## the reaction Hf(N(CH3)2)3(NH2)* + H* → Hf(N(CH3)2)2(NH2)* + HN(CH3)2* on Hf/N-terminated HfN(100)
harmonic transition-state theory on r2SCAN+rVV10//rev-vdW-DF2 results
remark: the same calculation in rev-vdW-DF2 missed its lab check on barriers; a much lower path may exist
base-10 logarithm of the per-site forward rate constant in s⁻¹ at 200 °C and unit coverages: -15.2
base-10 logarithm of the per-site forward rate constant in s⁻¹ at 300 °C and unit coverages: -10.2
base-10 logarithm of the per-site forward rate constant in s⁻¹ at 400 °C and unit coverages: -6.7
log10 of the reverse reaction rate per site in s⁻¹ at unit coverages and 300 °C: 2.4

## the reaction AlH2(Cp)* → AlH2* + (Cp)* on Al/Cu-terminated η2-CuAl(001) (axes b < c < a)
harmonic transition-state theory on optB88-vdW//rev-vdW-DF2 results
remark: the same calculation in rev-vdW-DF2 missed its lab check on barriers; the saddle has no imaginary mode on a rigid slab
200 °C forward rate constant, log10(k/s⁻¹): 7.5
300 °C forward rate constant, log10(k/s⁻¹): 8.3
400 °C forward rate constant, log10(k/s⁻¹): 8.8
log10 of the reverse reaction rate per site in s⁻¹ at unit coverages and 300 °C: 6.8
common logarithm of the reaction probability per molecule striking the surface from the gas at 300 °C: 0.0